Calculated properties

monoclinic HfO2, pair made of substitutional Zr on the Hf site and substitutional La on the Hf site, charge +1, spin 1, about C1 symmetry, nucleus: Hf with 7 O at 2.00 to 2.30 Å, 3.98 Å from the atom with the most spin by PBEsol on HSE06 geometries (remark: the isotropic part lacks core polarization) => Hf-177 isotropic HFCC -7.64 MHz, axial part (A∥ − A_iso)/2 of the ¹⁷⁷Hf hyperfine tensor 0.68 MHz